Simulation summary

According to PBEsol on HSE06 geometries, the (V_N–Li_Al) defect complex in AlN (charge -2, spin 1/2, about Cs symmetry, nucleus: Al with 3 N at 1.90 to 1.92 Å, with the most spin) has an aluminum-27 nuclear quadrupole coupling eQV_zz/h of -1.63 MHz and an integrated spin magnetization in the atom's Voronoi volume of 0.235 electrons.
According to PBEsol on HSE06 geometries, the (Y_Al–Y_Al) defect complex in sapphire (Al₂O₃) (charge +2, spin 1, about C1 symmetry, nucleus: Al with 6 O at 1.83 to 1.98 Å, 1.87 Å from the atom with the most spin) has an aluminum-27 nuclear quadrupole coupling eQV_zz/h of -2.34 MHz and an integrated spin magnetization in the atom's Voronoi volume of -0.004 electrons.